Simulation summary

Crystal	Symmetry	Case	Method	Result
ZrHfSi$_{2}$C$_{4}$	#156	-	HSE06+BSE	median energy of the optical transitions 4.333 eV
CuAlSnSe4	I-4	-	mBJ	median energy of the optical transitions 5.050 eV
Bi4Ti3O12	I4/mmm	at 5 GPa	DFT (r2SCAN)	median energy of the optical transitions 6.190 eV
AgScS$_{2}$O$_{8}$	#12	-	TPSS	median energy of the optical transitions 10.45 eV
YGeTaO6	P312	-2% biaxial strain in the (0001) plane	DFT (r2SCAN)	median energy of the optical transitions 9.719 eV; energy relative to the unstrained cell 11.63 meV/atom; mean in-plane stress, positive in tension -7.485 GPa
Bi$_{4}$MgO$_{8}$	#2	-	HSE06+BSE	median energy of the optical transitions 5.178 eV
akimotoite (MgSiO3)	R-3	+3% biaxial strain in the (11-20) plane	DFT (PBEsol)	median energy of the optical transitions 12.33 eV; energy relative to the unstrained cell 18.09 meV/atom; mean in-plane stress, positive in tension 10.72 GPa
Ba3GeTe4	P4/mmm	-	TASK	median energy of the optical transitions 3.650 eV
Sr3PSb	Pmmn	-	DFT (r2SCAN)	median energy of the optical transitions 3.518 eV
HgCd$_{3}$S$_{4}$	#38	+1.5% (010) biaxial strain	HSE06+BSE	median energy of the optical transitions 4.421 eV
Rh$_{4}$Ti$_{4}$AsP$_{3}$	#215	-	revTPSS	median energy of the optical transitions 3.387 eV
delafossite AlAgO$_{2}$	#166	-1.5% uniaxial deformation along [11$\bar{2}$0]	DFT (r2SCAN)	median energy of the optical transitions 5.381 eV; energy relative to the unstrained cell 2.442 meV/atom; uniaxial stress, positive in tension -4.610 GPa
PtSnSe$_{4}$	#12	-	rev-vdW-DF2	median energy of the optical transitions 2.416 eV
zinc-blende MgSe	F-43m	+3% biaxial strain in the (001) plane, other dimensions held	DFT (PBEsol)	median energy of the optical transitions 5.640 eV; energy relative to the unstrained cell 13.31 meV/atom; mean in-plane stress, positive in tension 2.708 GPa
WY$_{6}$O$_{12}$	#148	at a pressure of 12 GPa	DFT (r2SCAN)	median energy of the optical transitions 9.511 eV
CdMg$_{3}$S$_{4}$	#215	-	DFT (r2SCAN)	median energy of the optical transitions 7.295 eV
chalcopyrite AlAgSe$_{2}$	-	-0.5% uniaxial deformation along [001]	DFT (PBEsol)	median energy of the optical transitions 4.918 eV; energy relative to the unstrained cell 0.060 meV/atom; uniaxial stress, positive in tension -0.147 GPa
NiCoVSi$_{3}$	#160	+0.75% uniaxial deformation along [1$\bar{1}$00]	DFT (PBEsol)	median energy of the optical transitions 2.282 eV; energy relative to the unstrained cell 0.617 meV/atom; uniaxial stress, positive in tension 2.029 GPa
CsICl$_{6}$	#148	-4.5% (0001) biaxial strain	DFT (r2SCAN)	median energy of the optical transitions 4.928 eV; mean in-plane stress, positive in tension -1.596 GPa
PbS	Cmcm	at 2 GPa	RS-DDH	median energy of the optical transitions 3.622 eV
HfLa$_{2}$MgO$_{6}$	#146	cell parameters taken from MgY$_{2}$HfO$_{6}$	DFT (PBEsol)	median energy of the optical transitions 8.424 eV
MgMoN2	P63/mmc	+3% shear strain between [11-20] and [0001]	DFT (PBEsol)	median energy of the optical transitions 4.661 eV; energy relative to the unstrained cell 4.820 meV/atom; shear stress 5.377 GPa
Ga$_{2}$MgSiO$_{6}$	#146	-	HSE06+BSE	median energy of the optical transitions 10.55 eV
Ga2Al2NAs3	P-4m2	-	HSE06+BSE	median energy of the optical transitions 4.491 eV